r2SCAN+rVV10 gives acetone adsorbed on bare Mo(110) (undissociated, 0.89 molecules/nm²) a minimum O-Mo distance between adsorbate O and surface Mo of 2.14 Å, a minimum C-Mo distance between adsorbate C and surface Mo of 2.17 Å, a largest change in carbon-oxygen bond length on adsorption of 0.253 Å and a largest change in carbon-hydrogen bond length on adsorption of 0.026 Å.